Relaxed structures from a DFT study of these cases:
- MoO2Cl2 adsorbed on a full inhibitor layer of butanethiol (bound by BuSH → C4H9S* + ½ H2; 5.7 per nm²) on bare Ir(111)
- the reaction [C4H9S]* + MoO2Cl2 → Cl* + [C4H9S]MoO2Cl at a full inhibitor layer of butanethiol (bound by BuSH → C4H9S* + ½ H2; 5.7 per nm²) on bare Ir(111)
- MoO2Cl2 adsorbed on a full inhibitor layer of butanethiol (bound by BuSH → C4H9S* + ½ H2; 5.7 per nm²), less one molecule per cell, on bare Ir(111)
- the reaction [C4H9S]* + MoO2Cl2 → Cl* + [C4H9S]MoO2Cl at a full inhibitor layer of butanethiol (bound by BuSH → C4H9S* + ½ H2; 5.7 per nm²), less one molecule per cell, on bare Ir(111)
- the reaction MoO2Cl2 → MoO2Cl* + Cl* at a full inhibitor layer of butanethiol (bound by BuSH → C4H9S* + ½ H2; 5.7 per nm²), less one molecule per cell, on bare Ir(111)

They can include metastable forms and reference structures, such as a clean host or a free molecule. Learned potentials proposed many of the starting structures, and made any amorphous part.

A slab (C32Cl2H72Ir100MoO2S8), relaxed in r2SCAN+rVV10 with the first 50 atoms held:
217
Lattice="13.5546 0 0 -6.7773 11.7386 0 0 0 27.5" pbc="T T F"
Ir 0 1.565 6
Ir 2.711 1.565 6
Ir 5.422 1.565 6
Ir 8.133 1.565 6
Ir 10.844 1.565 6
Ir -1.355 3.913 6
Ir 1.356 3.913 6
Ir 4.066 3.913 6
Ir 6.777 3.913 6
Ir 9.488 3.913 6
Ir -2.711 6.261 6
Ir 0 6.261 6
Ir 2.711 6.261 6
Ir 5.422 6.261 6
Ir 8.133 6.261 6
Ir -4.066 8.608 6
Ir -1.355 8.608 6
Ir 1.356 8.608 6
Ir 4.066 8.608 6
Ir 6.777 8.608 6
Ir -5.422 10.956 6
Ir -2.711 10.956 6
Ir 0 10.956 6
Ir 2.711 10.956 6
Ir 5.422 10.956 6
Ir 1.355 0.783 8.213
Ir 4.066 0.783 8.213
Ir 6.777 0.783 8.213
Ir 9.488 0.783 8.213
Ir 12.199 0.783 8.213
Ir 0 3.13 8.213
Ir 2.711 3.13 8.213
Ir 5.422 3.13 8.213
Ir 8.133 3.13 8.213
Ir 10.844 3.13 8.213
Ir -1.356 5.478 8.213
Ir 1.355 5.478 8.213
Ir 4.066 5.478 8.213
Ir 6.777 5.478 8.213
Ir 9.488 5.478 8.213
Ir -2.711 7.826 8.213
Ir 0 7.826 8.213
Ir 2.711 7.826 8.213
Ir 5.422 7.826 8.213
Ir 8.133 7.826 8.213
Ir -4.066 10.174 8.213
Ir -1.355 10.174 8.213
Ir 1.355 10.174 8.213
Ir 4.066 10.174 8.213
Ir 6.777 10.174 8.213
Ir 0.002 0.001 10.375
Ir 2.713 0.014 10.412
Ir 5.418 0.017 10.414
Ir 10.852 0.005 10.419
Ir -1.346 2.346 10.394
Ir 4.067 2.343 10.392
Ir 6.791 2.343 10.415
Ir 9.489 2.344 10.387
Ir 1.346 2.351 10.423
Ir -2.707 4.695 10.375
Ir 0.002 4.7 10.438
Ir 2.718 4.704 10.401
Ir 5.434 4.685 10.396
Ir 8.132 4.697 10.441
Ir -4.067 7.042 10.377
Ir -1.349 7.045 10.384
Ir 1.363 7.039 10.392
Ir 4.069 7.049 10.376
Ir 6.782 7.036 10.377
Ir -5.406 9.396 10.388
Ir -2.708 9.387 10.439
Ir 0.001 9.383 10.381
Ir 2.723 9.4 10.41
Ir 5.419 9.393 10.413
Ir 1.361 11.735 10.389
Ir 4.084 3.95 12.529
Ir -2.715 6.252 12.514
Ir 1.349 8.648 12.522
Ir 6.759 8.617 12.511
Ir -0.044 10.927 12.533
Ir -0.007 1.536 12.626
Ir 8.131 1.486 12.612
Ir 10.831 1.572 12.561
Ir 1.345 3.939 12.617
Ir 6.792 3.916 12.643
Ir 9.486 3.928 12.583
Ir -1.321 3.965 12.611
Ir 5.457 6.249 12.553
Ir 0.008 6.271 12.646
Ir 2.729 6.272 12.624
Ir -4.072 8.609 12.644
Ir -5.386 10.938 12.555
Ir 5.422 10.925 12.624
Ir -2.714 10.968 12.587
Ir 2.702 1.556 12.66
Ir 5.418 1.558 12.682
Ir 8.125 6.265 12.656
Ir -1.368 8.595 12.67
Ir 4.076 8.617 12.652
Ir 2.683 10.928 12.658
S 10.809 3.191 14.319
S 13.259 0.084 14.435
S 2.412 3.045 14.436
S 3.823 7.182 14.442
S 8.869 0.344 14.57
S 6.329 2.707 14.555
S -0.48 7.517 14.556
S 8.79 7.455 14.555
H -2.554 6.343 14.959
H 0.59 10.289 15.246
H 6.523 7.953 15.289
H 7.574 9.39 15.278
H 6.627 0.154 15.426
H 0.213 2.928 15.403
H 11.274 0.939 15.494
C -1.639 6.472 15.546
H 5.325 4.627 15.643
H -1.136 5.502 15.596
C 7.513 8.337 15.559
C 0.762 11.313 15.589
H 9.497 4.634 15.713
Cl -2.78 10.438 15.673
C 1.208 2.747 15.811
H 8.997 2.933 15.827
H 1.861 7.046 15.813
C 12.188 0.487 15.874
H 4.378 3.147 15.911
C 5.383 3.563 15.888
C 9.854 3.613 15.871
C 2.784 7.618 15.92
H 2.546 8.683 15.862
H 1.31 1.692 16.064
H 4.307 10.434 16.31
H 12.766 1.225 16.433
C 5.123 11.021 16.748
H 1.269 4.671 16.781
H 6.001 10.375 16.795
C -1.927 7.026 16.928
H -2.265 8.064 16.858
C 1.53 3.629 17.005
H 8.151 6.016 17.025
H 3.953 6.217 17.046
C 7.815 8.14 17.034
C 1.201 11.366 17.044
H 11.138 2.457 17.142
C 10.685 3.45 17.124
H 7.136 3.677 17.143
H -2.045 4.17 17.115
C 6.121 3.268 17.185
H 2.605 3.606 17.2
C 3.559 7.234 17.17
H -4.689 8.392 17.231
H 2.085 10.732 17.188
O -5.422 11.454 17.25
H 8.292 0.651 17.29
H 6.222 2.18 17.282
H 6.488 6.48 17.304
H 4.429 7.892 17.285
H -2.769 6.458 17.351
H 0.092 7.517 17.419
Mo -3.735 11.438 17.461
O 3.662 1.274 17.604
C 7.523 6.742 17.554
H 7.223 8.867 17.602
H -0.265 9.941 17.73
H -0.367 5.878 17.83
C -0.718 6.917 17.845
H -0.752 11.619 17.885
C 0.099 10.938 18.006
H 10.665 0.383 18.138
H -0.284 3.212 18.1
C 4.781 11.486 18.164
C 0.797 3.135 18.254
H 1.875 6.56 18.298
H 1.01 2.068 18.374
H 9.07 2.877 18.421
H 4.343 3.556 18.357
C 9.861 3.636 18.394
C 5.405 3.803 18.422
H 9.354 4.605 18.365
H 5.478 4.893 18.442
C 2.694 7.271 18.425
H 12.381 0.378 18.52
H 2.22 8.256 18.521
H 3.736 9.705 18.807
C 7.745 6.646 19.056
C 4.566 10.335 19.13
H 5.459 9.707 19.185
H 8.779 6.896 19.314
C -0.979 7.348 19.278
H -1.275 8.396 19.327
Cl -3.268 10.229 19.341
H 7.532 5.649 19.443
C 1.194 3.875 19.523
H 0.951 4.938 19.466
C 0.562 10.952 19.456
C 10.718 3.539 19.649
H -2.051 4.299 19.645
H 3.852 5.908 19.644
H 7.1 7.353 19.587
H 1.374 10.238 19.617
H 7.712 0.204 19.734
H 5.805 2.131 19.73
H 11.206 2.563 19.715
C 5.972 3.211 19.705
H 2.269 3.79 19.701
H -1.784 6.759 19.727
C 3.465 6.928 19.692
H 7.05 3.381 19.781
H 4.314 7.599 19.837
H -0.088 7.223 19.899
H -0.251 10.697 20.137
H 4.341 10.688 20.138
H 0.679 3.466 20.394
H 5.503 3.643 20.592
H 10.121 3.679 20.552
H 2.827 6.999 20.575

A slab (C32H72Ir100S8), relaxed in r2SCAN+rVV10 with the first 50 atoms held:
212
Lattice="13.5546 0 0 -6.7773 11.7386 0 0 0 27.5" pbc="T T F"
Ir 0 1.565 6
Ir 2.711 1.565 6
Ir 5.422 1.565 6
Ir 8.133 1.565 6
Ir 10.844 1.565 6
Ir -1.355 3.913 6
Ir 1.356 3.913 6
Ir 4.066 3.913 6
Ir 6.777 3.913 6
Ir 9.488 3.913 6
Ir -2.711 6.261 6
Ir 0 6.261 6
Ir 2.711 6.261 6
Ir 5.422 6.261 6
Ir 8.133 6.261 6
Ir -4.066 8.608 6
Ir -1.355 8.608 6
Ir 1.356 8.608 6
Ir 4.066 8.608 6
Ir 6.777 8.608 6
Ir -5.422 10.956 6
Ir -2.711 10.956 6
Ir 0 10.956 6
Ir 2.711 10.956 6
Ir 5.422 10.956 6
Ir 1.355 0.783 8.213
Ir 4.066 0.783 8.213
Ir 6.777 0.783 8.213
Ir 9.488 0.783 8.213
Ir 12.199 0.783 8.213
Ir 0 3.13 8.213
Ir 2.711 3.13 8.213
Ir 5.422 3.13 8.213
Ir 8.133 3.13 8.213
Ir 10.844 3.13 8.213
Ir -1.356 5.478 8.213
Ir 1.355 5.478 8.213
Ir 4.066 5.478 8.213
Ir 6.777 5.478 8.213
Ir 9.488 5.478 8.213
Ir -2.711 7.826 8.213
Ir 0 7.826 8.213
Ir 2.711 7.826 8.213
Ir 5.422 7.826 8.213
Ir 8.133 7.826 8.213
Ir -4.066 10.174 8.213
Ir -1.355 10.174 8.213
Ir 1.355 10.174 8.213
Ir 4.066 10.174 8.213
Ir 6.777 10.174 8.213
Ir 0.003 0.001 10.377
Ir 2.713 0.015 10.407
Ir 5.419 0.018 10.408
Ir 10.854 0.004 10.419
Ir -1.346 2.346 10.394
Ir 4.068 2.344 10.392
Ir 6.792 2.345 10.416
Ir 9.49 2.343 10.387
Ir 1.346 2.351 10.424
Ir -2.707 4.695 10.378
Ir 0.001 4.701 10.44
Ir 2.717 4.706 10.404
Ir 5.432 4.684 10.392
Ir 8.13 4.696 10.448
Ir -1.35 7.046 10.384
Ir 1.362 7.039 10.392
Ir 4.069 7.048 10.377
Ir 6.783 7.036 10.373
Ir 9.487 7.042 10.38
Ir -5.407 9.395 10.385
Ir -2.711 9.384 10.439
Ir 0.001 9.383 10.378
Ir 2.723 9.4 10.409
Ir 5.418 9.395 10.415
Ir 1.361 11.735 10.387
Ir 4.086 3.953 12.53
Ir 5.456 6.245 12.546
Ir -2.719 6.253 12.515
Ir 1.349 8.647 12.519
Ir 6.759 8.617 12.506
Ir -5.379 10.939 12.55
Ir -0.046 10.927 12.529
Ir -0.007 1.535 12.627
Ir 8.134 1.487 12.609
Ir 10.831 1.569 12.559
Ir 1.338 3.939 12.617
Ir 9.489 3.925 12.586
Ir -1.328 3.965 12.614
Ir 0.004 6.271 12.649
Ir 2.729 6.274 12.632
Ir 4.078 8.613 12.649
Ir 5.429 10.925 12.632
Ir -2.712 10.969 12.575
Ir 2.706 1.552 12.659
Ir 5.421 1.551 12.683
Ir 6.788 3.918 12.655
Ir 8.124 6.265 12.656
Ir -4.072 8.617 12.664
Ir -1.372 8.603 12.671
Ir 2.684 10.926 12.655
S 10.816 3.185 14.339
S 2.416 3.048 14.42
S 13.253 0.103 14.455
S 3.793 7.211 14.464
S -0.493 7.525 14.549
S 8.86 0.338 14.566
S 6.335 2.671 14.556
S 8.739 7.471 14.564
H -2.544 6.296 14.853
H 6.425 7.976 15.127
H 7.492 9.388 15.285
H 0.64 10.249 15.266
H 6.602 0.083 15.387
H 0.264 2.719 15.412
H 11.156 0.694 15.524
C -1.702 6.533 15.518
C 7.392 8.324 15.504
C 0.76 11.289 15.582
H 5.094 4.443 15.687
H 9.529 4.716 15.674
H -1.179 5.595 15.724
C 1.27 2.68 15.826
H 8.948 3.042 15.813
H 1.773 7.344 15.773
H 2.666 8.879 15.811
C 12.168 0.523 15.886
H 4.34 2.853 15.874
C 5.289 3.388 15.896
C 9.835 3.683 15.858
C 2.76 7.793 15.893
H 1.5 1.655 16.137
H 12.57 1.453 16.29
H -2.471 8.251 16.555
H 4.899 10.285 16.563
H 1.024 4.637 16.688
C -2.17 7.222 16.784
H 7.991 5.952 16.913
C 5.437 11.168 16.933
C 1.47 3.672 16.96
H 6.28 6.304 17.002
C 7.528 8.05 16.992
C 1.174 11.398 17.041
C 10.638 3.508 17.129
H 2.537 3.862 17.112
H -2.007 4.118 17.075
H 3.724 6.29 17.082
H -3.078 6.711 17.132
H 6.474 10.856 17.104
H 10.963 2.469 17.217
C 6.002 3.142 17.217
C 3.441 7.347 17.177
H 2.088 10.812 17.207
H 8.212 0.702 17.27
H 6.3 2.087 17.264
H 6.927 3.726 17.266
H 4.377 7.902 17.315
H 8.524 8.353 17.338
C 7.257 6.608 17.395
H -0.234 7.741 17.543
H 6.813 8.699 17.513
H -0.196 9.9 17.741
H -0.814 11.534 17.847
C -1.122 7.201 17.886
H -0.802 6.163 18.044
C 0.086 10.926 17.998
H 10.623 0.336 18.072
H -0.214 3.002 18.132
H 4.149 2.975 18.295
C 0.864 3.146 18.261
H 9.458 4.9 18.277
H 1.659 6.883 18.264
C 4.839 11.649 18.254
C 5.123 3.459 18.425
C 9.854 3.886 18.382
C 2.547 7.506 18.401
H 1.279 2.15 18.461
H 8.985 3.224 18.477
H 4.929 4.537 18.461
H 2.182 8.539 18.462
H 12.235 0.728 18.641
C 7.297 6.439 18.906
H 4.073 9.748 18.923
H -1.954 8.821 19.061
H 7.15 5.402 19.208
C -1.623 7.788 19.196
H 0.702 5.047 19.303
H 8.258 6.771 19.311
C 4.733 10.538 19.285
H 6.517 7.039 19.383
C 1.125 4.051 19.456
H 5.709 10.089 19.484
C 0.534 11 19.452
C 10.714 3.801 19.637
H 2.198 4.173 19.622
H -1.986 4.48 19.568
H 3.606 6.087 19.649
H -2.474 7.216 19.579
H 1.396 10.352 19.631
H 7.61 0.279 19.715
C 5.738 2.987 19.736
C 3.245 7.117 19.697
H 5.808 1.897 19.756
H 11.107 2.79 19.775
H 6.749 3.381 19.869
H 4.108 7.757 19.893
H -0.845 7.784 19.963
H -0.26 10.694 20.136
H 4.33 10.9 20.233
H 0.689 3.642 20.37
H 10.148 4.067 20.532
H 5.145 3.3 20.598
H 2.571 7.194 20.553

A slab (C32Cl2H72Ir100MoO2S8, net moment 0.5 μB), relaxed in r2SCAN+rVV10 with the first 50 atoms held:
217
Lattice="13.5546 0 0 -6.7773 11.7386 0 0 0 27.5" pbc="T T F"
Ir 0 1.565 6
Ir 2.711 1.565 6
Ir 5.422 1.565 6
Ir 8.133 1.565 6
Ir 10.844 1.565 6
Ir -1.355 3.913 6
Ir 1.356 3.913 6
Ir 4.066 3.913 6
Ir 6.777 3.913 6
Ir 9.488 3.913 6
Ir -2.711 6.261 6
Ir 0 6.261 6
Ir 2.711 6.261 6
Ir 5.422 6.261 6
Ir 8.133 6.261 6
Ir -4.066 8.608 6
Ir -1.355 8.608 6
Ir 1.356 8.608 6
Ir 4.066 8.608 6
Ir 6.777 8.608 6
Ir -5.422 10.956 6
Ir -2.711 10.956 6
Ir 0 10.956 6
Ir 2.711 10.956 6
Ir 5.422 10.956 6
Ir 1.355 0.783 8.213
Ir 4.066 0.783 8.213
Ir 6.777 0.783 8.213
Ir 9.488 0.783 8.213
Ir 12.199 0.783 8.213
Ir 0 3.13 8.213
Ir 2.711 3.13 8.213
Ir 5.422 3.13 8.213
Ir 8.133 3.13 8.213
Ir 10.844 3.13 8.213
Ir -1.356 5.478 8.213
Ir 1.355 5.478 8.213
Ir 4.066 5.478 8.213
Ir 6.777 5.478 8.213
Ir 9.488 5.478 8.213
Ir -2.711 7.826 8.213
Ir 0 7.826 8.213
Ir 2.711 7.826 8.213
Ir 5.422 7.826 8.213
Ir 8.133 7.826 8.213
Ir -4.066 10.174 8.213
Ir -1.355 10.174 8.213
Ir 1.355 10.174 8.213
Ir 4.066 10.174 8.213
Ir 6.777 10.174 8.213
Ir 0.002 0.001 10.374
Ir 2.713 0.013 10.413
Ir 5.417 0.017 10.415
Ir 10.852 0.006 10.419
Ir -1.346 2.346 10.394
Ir 4.067 2.344 10.393
Ir 6.791 2.343 10.415
Ir 9.489 2.344 10.387
Ir 1.346 2.351 10.423
Ir -2.707 4.695 10.375
Ir 0.001 4.699 10.438
Ir 2.718 4.704 10.401
Ir 5.434 4.685 10.397
Ir 8.132 4.697 10.44
Ir -4.067 7.041 10.377
Ir -1.349 7.045 10.384
Ir 1.363 7.039 10.392
Ir 4.069 7.049 10.376
Ir 6.782 7.035 10.378
Ir -5.406 9.396 10.388
Ir -2.708 9.387 10.438
Ir 0.001 9.383 10.381
Ir 2.723 9.399 10.41
Ir 5.419 9.393 10.413
Ir 1.362 11.735 10.389
Ir 4.083 3.95 12.53
Ir -2.715 6.253 12.514
Ir 1.35 8.648 12.522
Ir 6.759 8.617 12.511
Ir -0.044 10.927 12.533
Ir -0.007 1.536 12.626
Ir 8.131 1.486 12.612
Ir 10.831 1.572 12.561
Ir 1.345 3.939 12.615
Ir 6.792 3.916 12.643
Ir 9.486 3.929 12.583
Ir -1.321 3.965 12.611
Ir 5.456 6.249 12.554
Ir 0.008 6.272 12.645
Ir 2.729 6.272 12.624
Ir -4.072 8.609 12.643
Ir -5.386 10.939 12.556
Ir 5.422 10.925 12.623
Ir -2.713 10.967 12.587
Ir 2.702 1.556 12.66
Ir 5.418 1.559 12.681
Ir 8.125 6.265 12.656
Ir -1.368 8.595 12.668
Ir 4.076 8.618 12.651
Ir 2.683 10.928 12.658
S 10.808 3.192 14.317
S 13.261 0.083 14.433
S 2.412 3.046 14.435
S 3.823 7.183 14.441
S 8.868 0.343 14.569
S 6.326 2.707 14.555
S -0.48 7.519 14.554
S 8.79 7.458 14.553
H -2.554 6.347 14.959
H 0.591 10.288 15.249
H 6.527 7.966 15.288
H 7.588 9.398 15.282
H 6.627 0.153 15.429
H 0.214 2.936 15.4
H 11.279 0.941 15.491
C -1.639 6.476 15.546
H 5.322 4.628 15.642
H -1.135 5.506 15.596
C 7.518 8.345 15.559
C 0.763 11.313 15.59
H 9.496 4.631 15.713
Cl -2.765 10.435 15.686
C 1.208 2.755 15.811
H 9.001 2.928 15.829
H 1.864 7.046 15.815
C 12.191 0.487 15.873
H 4.38 3.144 15.917
C 5.383 3.565 15.889
C 9.856 3.611 15.872
C 2.787 7.62 15.92
H 2.548 8.685 15.86
H 1.309 1.7 16.068
H 4.306 10.435 16.308
H 12.773 1.222 16.431
C 5.123 11.022 16.747
H 1.269 4.681 16.776
H 6.002 10.376 16.797
C -1.926 7.031 16.928
H -2.262 8.07 16.858
C 1.53 3.64 17.002
H 8.155 6.019 17.022
H 3.96 6.222 17.047
C 7.821 8.144 17.034
C 1.205 11.368 17.045
H 11.146 2.461 17.144
C 10.689 3.451 17.124
H 7.141 3.683 17.139
H -2.045 4.175 17.113
C 6.126 3.273 17.184
H 2.605 3.615 17.198
C 3.564 7.238 17.169
H -4.685 8.398 17.231
H 2.09 10.735 17.188
O -5.446 11.462 17.246
H 8.296 0.653 17.289
H 6.226 2.186 17.285
H 6.491 6.485 17.3
H 4.433 7.899 17.284
H -2.768 6.465 17.35
H 0.095 7.517 17.418
Mo -3.753 11.474 17.459
O 3.672 1.305 17.608
C 7.526 6.746 17.551
H 7.229 8.872 17.601
H -0.261 9.945 17.732
H -0.366 5.879 17.828
C -0.716 6.919 17.844
H -0.749 11.62 17.886
C 0.103 10.941 18.007
H 10.664 0.387 18.133
H -0.285 3.227 18.098
C 4.78 11.491 18.161
C 0.796 3.148 18.251
H 1.88 6.563 18.297
H 1.008 2.081 18.371
H 9.075 2.875 18.421
H 4.349 3.567 18.355
C 9.863 3.637 18.393
C 5.412 3.813 18.42
H 9.353 4.604 18.362
H 5.488 4.903 18.44
C 2.698 7.275 18.425
H 12.381 0.382 18.516
H 2.223 8.26 18.52
H 3.739 9.708 18.806
C 7.748 6.649 19.054
C 4.566 10.341 19.129
H 5.462 9.716 19.188
H 8.781 6.9 19.312
C -0.975 7.351 19.278
H -1.27 8.399 19.325
Cl -3.256 10.216 19.312
H 7.535 5.651 19.44
C 1.196 3.886 19.52
H 0.954 4.95 19.464
C 0.567 10.956 19.456
C 10.72 3.546 19.648
H -2.052 4.31 19.643
H 3.858 5.915 19.643
H 7.102 7.355 19.584
H 1.379 10.242 19.62
H 7.716 0.208 19.735
H 5.805 2.14 19.728
H 11.212 2.572 19.718
C 5.977 3.22 19.704
H 2.271 3.798 19.697
H -1.782 6.764 19.726
C 3.469 6.934 19.691
H 7.055 3.387 19.781
H 4.317 7.607 19.837
H -0.085 7.223 19.898
H -0.248 10.701 20.136
H 4.339 10.697 20.136
H 0.68 3.477 20.391
H 5.508 3.654 20.59
H 10.122 3.687 20.55
H 2.83 7.003 20.574

A slab (C32Cl2H72Ir100MoO2S8), relaxed in r2SCAN+rVV10 with the first 50 atoms held:
217
Lattice="13.5546 0 0 -6.7773 11.7386 0 0 0 27.5" pbc="T T F"
Ir 0 1.565 6
Ir 2.711 1.565 6
Ir 5.422 1.565 6
Ir 8.133 1.565 6
Ir 10.844 1.565 6
Ir -1.355 3.913 6
Ir 1.356 3.913 6
Ir 4.066 3.913 6
Ir 6.777 3.913 6
Ir 9.488 3.913 6
Ir -2.711 6.261 6
Ir 0 6.261 6
Ir 2.711 6.261 6
Ir 5.422 6.261 6
Ir 8.133 6.261 6
Ir -4.066 8.608 6
Ir -1.355 8.608 6
Ir 1.356 8.608 6
Ir 4.066 8.608 6
Ir 6.777 8.608 6
Ir -5.422 10.956 6
Ir -2.711 10.956 6
Ir 0 10.956 6
Ir 2.711 10.956 6
Ir 5.422 10.956 6
Ir 1.355 0.783 8.213
Ir 4.066 0.783 8.213
Ir 6.777 0.783 8.213
Ir 9.488 0.783 8.213
Ir 12.199 0.783 8.213
Ir 0 3.13 8.213
Ir 2.711 3.13 8.213
Ir 5.422 3.13 8.213
Ir 8.133 3.13 8.213
Ir 10.844 3.13 8.213
Ir -1.356 5.478 8.213
Ir 1.355 5.478 8.213
Ir 4.066 5.478 8.213
Ir 6.777 5.478 8.213
Ir 9.488 5.478 8.213
Ir -2.711 7.826 8.213
Ir 0 7.826 8.213
Ir 2.711 7.826 8.213
Ir 5.422 7.826 8.213
Ir 8.133 7.826 8.213
Ir -4.066 10.174 8.213
Ir -1.355 10.174 8.213
Ir 1.355 10.174 8.213
Ir 4.066 10.174 8.213
Ir 6.777 10.174 8.213
Ir 0.01 0.003 10.4
Ir 5.434 0.004 10.425
Ir 8.137 0.005 10.368
Ir 10.829 0.016 10.438
Ir -1.354 2.348 10.37
Ir 1.364 2.35 10.383
Ir 4.072 2.339 10.389
Ir 9.507 2.344 10.403
Ir 6.787 2.353 10.368
Ir -2.707 4.694 10.364
Ir 0.013 4.7 10.405
Ir 2.723 4.701 10.379
Ir 5.44 4.695 10.385
Ir 8.129 4.695 10.433
Ir -1.351 7.045 10.386
Ir 6.784 7.039 10.405
Ir -4.056 7.051 10.381
Ir 1.372 7.051 10.379
Ir 4.074 7.051 10.362
Ir -5.406 9.397 10.404
Ir -0.008 9.393 10.406
Ir 2.717 9.398 10.399
Ir 5.419 9.4 10.419
Ir -2.714 9.387 10.494
Ir -4.047 11.728 10.464
Ir 0.004 1.595 12.524
Ir 8.142 1.576 12.52
Ir -1.319 3.941 12.535
Ir 4.074 3.937 12.507
Ir -2.699 6.254 12.514
Ir 1.359 8.605 12.513
Ir 6.753 8.635 12.522
Ir 2.669 1.594 12.632
Ir 5.435 1.6 12.579
Ir 1.341 3.936 12.62
Ir 6.774 3.942 12.647
Ir 9.495 3.925 12.586
Ir 0.015 6.242 12.607
Ir 2.728 6.268 12.587
Ir 5.447 6.256 12.593
Ir 8.149 6.255 12.602
Ir 4.072 8.626 12.633
Ir 2.673 10.94 12.646
Ir 5.41 10.949 12.599
Ir -5.446 10.96 12.637
Ir 0.002 10.953 12.591
Ir -1.347 8.548 12.697
Ir -2.672 10.988 12.724
Ir 10.817 1.554 12.911
Ir -4.078 8.617 12.882
S 4.014 7.056 14.335
S 11.976 0.369 14.55
S 6.375 2.571 14.472
S 2.282 2.979 14.486
S 10.541 3.263 14.485
S 1.249 11.295 14.493
S 8.829 7.134 14.592
S -0.396 7.363 14.564
O -2.313 11.458 14.708
Cl -5.666 10.76 15.024
Mo -3.357 10.071 15.125
H 6.788 8.319 15.2
H -1.019 5.226 15.34
H -2.445 6.276 15.29
H 3.835 10.316 15.42
H 0.146 3.128 15.584
C -1.407 6.208 15.62
H 6.774 6.595 15.587
H 2.054 7.427 15.604
H 0.784 1.47 15.651
H 4.722 3.867 15.722
C 7.368 7.511 15.655
H 0.085 9.582 15.743
H 8.958 1.926 15.76
C 1.035 2.522 15.778
H 2.644 5.776 15.808
C 2.937 6.83 15.838
H 4.531 2.105 15.865
C 5.249 2.928 15.894
O -2.477 8.868 15.924
C 0.979 10.171 15.946
C 4.228 11.234 15.856
C 9.497 2.855 15.956
H 8.77 3.671 16.008
H 1.842 9.507 16.032
H 10.173 0.155 16.108
H 5.784 10.134 16.862
H 5.334 5.911 17.04
H 4.221 8.122 16.99
H -0.067 11.689 17.033
H 11.106 1.99 17.104
H 6.861 2.163 17.088
C 1.654 2.786 17.138
C -1.289 6.427 17.119
C 3.624 7.213 17.133
C 7.795 7.81 17.081
H 8.456 8.683 17.113
C 5.134 10.994 17.055
H 8.456 0.007 17.218
H 12.589 0.108 17.185
C 10.395 2.821 17.179
C 6.058 2.901 17.185
H 11.006 3.73 17.192
H 2.03 3.816 17.186
H 0.699 5.608 17.209
H 9.305 6.282 17.162
C 0.823 11.065 17.169
H 2.513 2.123 17.271
H 6.553 3.867 17.344
H 0.625 7.356 17.343
Cl -3.768 11.105 17.342
H -1.806 7.341 17.411
H -1.84 5.601 17.591
H 6.899 8.101 17.643
H 3.893 5.173 17.702
C 4.484 6.095 17.706
C 0.132 6.432 17.661
H 7.763 5.8 17.849
C 8.472 6.635 17.78
H 2.844 7.471 17.862
H -1.186 9.326 18.031
H 0.261 1.543 18.194
H 4.691 1.587 18.186
H -0.182 3.244 18.17
H 3.673 9.934 18.244
C 0.667 2.557 18.276
C 5.212 2.527 18.4
C 4.358 10.782 18.351
H 9.017 1.815 18.501
C 9.62 2.73 18.489
H 8.908 3.561 18.542
H 1.341 9.401 18.453
C 0.706 10.295 18.491
H 3.724 11.657 18.537
H 4.432 3.278 18.562
C -0.728 9.917 18.827
H -1.345 10.81 18.939
C 4.97 6.376 19.12
H -3.847 7.827 19.093
C 0.175 6.318 19.177
C 8.987 7.008 19.162
H 5.551 7.299 19.168
H 1.116 10.916 19.296
H 5.934 9.691 19.368
H 6.782 1.566 19.54
H -0.241 5.363 19.509
H 5.601 5.566 19.493
C 5.289 10.558 19.534
C 1.325 2.73 19.638
H 9.48 6.162 19.649
H 1.196 6.384 19.561
H -0.41 7.114 19.643
H 11.263 1.938 19.667
C 6.052 2.371 19.66
C 10.545 2.762 19.698
H 1.769 3.724 19.735
H 11.118 3.693 19.724
H 5.946 11.419 19.683
H 2.121 1.993 19.772
H 4.126 6.484 19.805
H 8.172 7.339 19.812
H -0.785 9.35 19.758
H 6.606 3.286 19.89
H 5.43 2.129 20.525
H 0.607 2.605 20.452
H 4.733 10.393 20.459
H 9.987 2.686 20.633
